Formula & System & Method & Remark & Harmonic wavenumber of the guest with the glass held still (highest mode) [cm-1] & Harmonic wavenumber of the guest with the glass held still (2nd highest mode) [cm-1] \\
\hline
SiO₂ in non-crystalline form & one He atom, at one cell's lowest site, centred 3.03 Å from the nearest atom of the undisturbed glass, closest contact He to O 3.04 Å, at rest & r2SCAN+rVV10 & a learned potential made the glass & 110 & 60 \\